Compound & Space group & System & Functional & Work function [eV] \\
\hline
Pt$_{5}$SiSb$_{2}$ & I4/mcm & (211) facet & r2SCAN & 4.81 \\
Er$_{5}$Pt$_{3}$ & I4/mcm & (411) facet & r2SCAN & 3.14 \\